Simulation summary

Formula & Space group & System & Method & Remark & Result \\
\hline
LaRuSi2 (010) & P2_1/m & t_film = 10.2 Å & rVV10 & doubtful: it includes the strain energy of another functional's geometry & surface energy σ 1.5 J/m^2 \\
Pt3S2Se2Te2 & P3m1 & S-site P (P_S) (site 2 of 2), 1 out of 8 & LDA & - & electronic density of states near the Fermi level (within about 0.4 eV) 0.314 states/eV per atom \\
Mg3TaPd4 (110) & P4/mmm & t_film = 6.2 Å & HSE06 & - & calculated energy band gap 0.0 eV \\
Sr2Rh4BiSb3 & C222 & - & HSE06 & - & electronic density of states near the Fermi level (within about 0.4 eV) 0.540 states/eV per atom \\
Hf2PdAu3 (110) & P4mm & t_film = 7.4 Å & r2SCAN+rVV10+SOC & - & work function Φ 4.6 eV \\
MgCd3Zn2S6 (10-10) & P31m & t_film = 12.0 Å & r2SCAN+D4 & - & electron affinity 3.8 eV \\
FePd6Zn5 & C2/m & neutral He at an interstitial site (He_i), relative to the pure elements, supercell of 24 atoms & PET-OMat-S (machine-learned potential) & - & E_form 4.3 eV \\
Sr2Y2O5 & C2/m & - & TASK & - & calculated energy band gap 5.0 eV \\
InAl4PSb4 & I-4 & (100) surface, 19.2 Å film & PET-OMAD-S (machine-learned potential) & - & surface energy σ 0.9 J/m^2 \\
copper(II) tantalate (CuTa2O6) & Imm2 & - & HSE06 & - & a-axis lattice constant 5.632 angstrom; b-axis lattice constant 7.434 angstrom; cell parameter along the c axis 5.193 angstrom; volumetric mass density 7.964 g/cm³; average nearest-neighbor distance ⟨dNN⟩ 1.947 angstrom; shortest interatomic distance d_min 1.916 angstrom \\
NbNi & P4/mmm & - & HSE06 & - & electronic density of states near the Fermi level (within about 0.2 eV) 0.715 states/eV per atom; average vF 5.689 10⁵ m/s \\
BiGaO3 (010) & Pmc2_1 & t_film = 11.8 Å & HISS & - & calculated lowest direct bandgap 3.458 eV \\
LiTi3Co8Si4 & Pm-3m & - & OFR2 & - & electron spin polarization in an energy window around EF 77.07 %; maximum local spin moment 0.714 μB \\
Fr2AsOF5 & I4mm & - & HSE06 & - & cell volume per atom 23 Å³ per atom \\
ZrNb5N6 & R32 & - & r2SCAN+D3(BJ)-ATM+SOC & - & electronic density of states near the Fermi level (within about 0.4 eV) 0.283 states/eV per atom \\
RhAl5 & I4/mcm & Al-site Ge (Ge_Al) (2-fold site), 1 out of 20 & HSE06 & - & electronic density of states near the Fermi level (within about 0.4 eV) 0.213 states/eV per atom \\